1. Ge(100)-(2×1), with one OH and one H on each dimer, and every OH on the same side of the row, C atom (in C9H24HfN3; bonded to 3 H and N; one of 3 alike) of the adsorbed product of the step O-H* + Hf(NEtMe)4 → O-Hf(NEtMe)3* + HNEtMe, coverage 0.78 per nm²: HSE06 ΔSCF on r2SCAN+rVV10 geometries (remark: not checked against measurements; the product may have lower forms) carbon 1s core-electron binding-energy shift relative to C bonded to 3 H and N in gaseous Hf(NEtMe)4, averaged over 4 such atoms -0.34 eV
2. aqueous cleavage of the Si-Si bond of Si(OH)-Si at a corner of a ten-atom cage cut from silicon and capped with H, as on a (111) face (a cluster model of silicon) by water (helped by H3PO4), 1 M etchant, 3 more waters treated explicitly, associative channel: PBE0-D3(BJ)/SMD//B3LYP-D4 (remark: this method missed its lab check; in ωB97M-V/SMD it lies below a neighboring minimum, so is no barrier from that side) ΔG(TS3, 2 H transfers) vs. separated reactants at 25 °C 92.4 kJ/mol
3. Th diffusion along the Σ5 (310)[001] symmetric tilt grain boundary in fcc Ir: RPBE (remark: the same calculation in r2SCAN missed its lab check) substitutional thorium energy relative to the most stable thorium state there 0.00 eV, energy of substitutional Th paired with an Ir-site vacancy, relative to the lowest-energy Th state there 0.66 eV, ΔE of the Th interstitial or interstitialcy vs. the most stable Th configuration there 1.11 eV
4. bond scission in Al(CH₃)₂Cl* to give Al(CH₃)Cl* and CH₃* on Al-terminated Al₃Ti(110) with a pre-existing Br adlayer of 8.6 atoms per nm², cell cross-section 1.4 nm^2: r2SCAN+rVV10//rev-vdW-DF2 (remark: the same calculation in rev-vdW-DF2 missed its lab check on clean surfaces' barriers; the layer has a lower arrangement that the search missed; counts from the reactant's rearranged layer; the top may be too high, as its layer is in a higher form than the reactant's; may include a further rebuilding of the surface; a lower path, on which other bonds change too, may exist; only an estimate, as no saddle converged) transition-state energy referenced to the vapor-phase reactant 3.91 eV
5. amorphous-phase SiO₂, θ(F) = 4.1 nm⁻², etch step (*O)SiF3 + Cl2(g) → *OCl + SiClF3(g) (Cl2 breaking the last Si-O back bond; once the site has reacted with 2 HF), 1.45 nm² cell, Si site starting with 1.56, 1.57 and 1.57 Å bonds to F and one 1.60 Å bond to O: ωB97M-V//r2SCAN+rVV10 (remark: not checked against measurements; one patch of a glass that a learned potential made; one site of one small amorphous model; the surface is metastable, as it has a lower form) reactant adsorption energy before reaction (negative means binding) -0.23 eV, energy change of reaction, separated reactants to products after desorption 1.81 eV, reaction energy from the separated reactants to the separated products, at the best site found 1.45 eV, reaction energy from the separated reactants to the adsorbed products, before desorption 1.51 eV
6. amorphous gallium zinc oxide with an atomic Ga:Zn ratio of 2:1, Zn atom (bonded to 4 O; 3.34 Å from the defect) at an O vacancy (charge 0; the missing O was bonded to 2 Ga and 1 Zn; nearest metals Ga at 1.4 Å, Zn at 1.7 Å, Ga at 1.8 Å, Zn at 3.3 Å and Ga at 3.5 Å): r²SCAN (remark: not checked against measurements; a learned potential made the glass; with the core hole its sign may differ) ΔEB(Zn 1s, initial state) with respect to the pristine-film Zn average -0.20 eV, initial-state chemical shift of the Zn 1s XPS binding energy from the same atom's defect-free value -0.03 eV
7. 2H-AlN, defect pair of Zn substituting for Al and a vacancy on the N sublattice (Zn_{Al}–V_{N}), charge -1, spin 1/2, about Cs symmetry, nucleus: Al with 3 N at 1.90 to 1.94 Å, 3.11 Å from the atom with the most spin, mean of 2 alike: HSE06 (remark: the isotropic part lacks core polarization) ²⁷Al isotropic hyperfine coupling constant 144 MHz, ²⁷Al dipolar hyperfine coupling b (A∥ = a_iso + 2b) 15.3 MHz
8. CuCl (110), ligand transfer Cl* + Zn(CH3)2 → CH3* + ZnCl(CH3), which hands CH3 to a top Cu atom (originally bonded to 3 Cl), 1.60 nm^2 surface supercell: r2SCAN+rVV10 (remark: the product has a lower form; the whole slab distorted, so it may not be the real surface) zero-point vibrational energy correction to the overall reaction energy, separated reactants to separated products 0.02 eV
9. SiF4 adsorbed on Si-terminated HfSi(210) (axes b < c < a): optB88-vdW//rev-vdW-DF2 (remark: the same calculation in rev-vdW-DF2 missed its lab check) adsorption energy ΔE_ads (exothermic negative) -0.45 eV, formation energy w.r.t. HF(g) + SiH₄(g) + H₂(g) -5.81 eV
10. reaction Hf(NH3)Cp2* → Hf(NH3)(Cp)* + (Cp)* on Hf/N-terminated HfN(100): rev-vdW-DF2 (remark: this method missed its lab check; the barrier may be far too high, as the path may not begin at the reactant's lowest pose) energy barrier for the surface reaction from the adsorbed initial state 0.59 eV
11. Al-doped monoclinic Hf₀.₇₅Zr₀.₂₅O₂ (P21/c) with Al on 12.5% of cation sites and charge-compensating vacancies on 3.12% of O sites, fully relaxed Hf₂₁Zr₇Al₄O₆₂ supercell, one special quasi-random structure: PBEsol (remark: not checked against measurements) relative energy (polar Pca2_1 phase = 0) -61.4 meV per formula unit
12. near-interface Ge vacancy in SiO₂/Si₀.₇₅Ge₀.₂₅(001) (Si₀.₇₅Ge₀.₂₅ pseudomorphic to Si), z = 4.7 Å into Si₀.₇₅Ge₀.₂₅, with z = 0 at interface 2, site surrounded by 1 Ge and 3 Si nearest neighbours: TASK (remark: one site in one model; the defect moves or rebonds away from this site; not converged with the cell's size; the same calculation in HSE06 missed its lab check) Fermi level position above the Si₀.₇₅Ge₀.₂₅ VBM where the stable charge state changes between -1 and -2 0.69 eV